{"compound": "Ce2ZrS6", "space_group": "#164", "system": "La substitutional on Ce, 1/8 substitution", "method": "MACE-MPA-0+D3(BJ) (machine-learned potential)", "substitution energy [eV]": -0.11}
{"compound": "KBi2", "space_group": "Fd-3m", "system": "Y substituting for K, 1 in 8", "method": "PET-OMat-S (machine-learned potential)", "substitution energy [eV]": 0.77}
{"compound": "HfMoCN", "space_group": "#156", "system": "Sn substitutional on Hf, 1/9 substitution", "method": "r2SCAN", "remark": "doubtful", "substitution energy [eV]": 3.98}
{"compound": "Mo4SSe7", "space_group": "P3m1", "system": "Al substituting for Mo (site 2 of 4), 1 in 12", "method": "LDA", "remark": "doubtful: it includes the strain energy of another functional's geometry", "substitution energy [eV]": 2.74}
{"compound": "Sc2InAlO6", "space_group": "#146", "system": "Pb substitutional on Al, 1/4 substitution", "method": "r2SCAN", "substitution energy [eV]": 6.96}
{"compound": "TaSnS3Se", "space_group": "#6", "system": "Sb substitutional on Sn, 1/4 substitution", "method": "r²SCAN+D3(BJ)", "substitution energy [eV]": 0.39}
{"compound": "Rb3TaO8", "space_group": "#121", "system": "N substitutional on O (site 1 of 2), 1/16 substitution", "method": "revTPSS", "remark": "doubtful: it includes the strain energy of another functional's geometry", "substitution energy [eV]": 2.75}
{"compound": "MgCuAs", "space_group": "#129", "system": "Se substitutional on As, 1/8 substitution", "method": "PBEsol", "substitution energy [eV]": 0.13}
{"compound": "In3Al2As5", "space_group": "R3m", "system": "Mg substituting for In (site 2 of 3), 1 in 12", "method": "MACE-MPA-0+D3(BJ) (machine-learned potential)", "substitution energy [eV]": -0.50}
{"compound": "Sc3InN4", "space_group": "#123", "system": "O substitutional on N (next to 1 In and 5 Sc), 1/16 substitution", "method": "PBEsol", "substitution energy [eV]": -2.81}
{"compound": "In3B2AlSb6", "space_group": "P2", "system": "Sn substituting for Sb (next to 1 B), 1 in 12", "method": "vdW-DF-C09", "remark": "doubtful: it includes the strain energy of another functional's geometry", "substitution energy [eV]": 0.34}
{"compound": "B2 MnZn", "system": "Cu substitutional on Zn, 1/16 substitution", "method": "PET-OMat-S (machine-learned potential)", "substitution energy [eV]": 0.26}